{"formula": "Ti_Al at the Σ5 (310)[001] STGB of CsCl-type RuAl", "case": "Γ = 1/0.84 atoms/nm²", "xc": "r2SCAN", "remark": "not checked against measurements", "solute segregation energy to the energetically preferred site from a substitutional site in bulk RuAl (negative if bound) [eV]": 0.12}